crystal; case; theory; remark; initial-state C 1s binding-energy shift from the perfect crystal (mean over 2 atoms 1.4 Å from the defect's centre) [eV]; initial-state C 1s binding-energy shift from the perfect crystal (one atom 1.8 Å from the defect's centre) [eV]; initial-state C 1s binding-energy shift from the perfect crystal (one atom 2.3 Å from the defect's centre) [eV]; initial-state C 1s binding-energy shift from the perfect crystal (mean over 2 atoms 2.4 Å from the defect's centre) [eV]; initial-state C 1s binding-energy shift from the perfect crystal (one atom 2.5 Å from the defect's centre) [eV]; initial-state C 1s binding-energy shift from the perfect crystal (mean over 2 atoms 2.6 Å from the defect's centre) [eV]
diamond (carbon); complex formed by substitutional sulfur and substitutional sulfur, q = -2; DFT (r2SCAN); "such values missed their lab check; one k-point can split like atoms by about 0.3 eV"; -3.92; -2.04; -2.14; -2.06; -1.56; -1.81